compound, symmetry, case, theory, result
ordered Hf₀.₅Zr₀.₅O₂, Pc, "carbon replacing oxygen complexed with aluminum replacing zirconium, polar orthorhombic phase, Hf and Zr in alternate (001) planes, charge +3, at a 3-fold site of O, C1 symmetry, atom: the defect's C, with 2 O and 1 Al as neighbours", r2SCAN, highest single-atom vibrational wavenumber with all other atoms frozen 1128 cm⁻¹; single-atom vibrational frequency along the axis of intermediate stiffness with all other atoms frozen 1048 cm⁻¹; single-atom vibrational frequency in the softest direction with all other atoms frozen 519 cm⁻¹
AlN, -, "zirconium replacing aluminum complexed with beryllium replacing aluminum, charge +1, C1 symmetry, atom: the defect's Be, with 3 N as neighbours", RPBE at r²SCAN's lattice, highest single-atom vibrational wavenumber with all other atoms frozen 689 cm⁻¹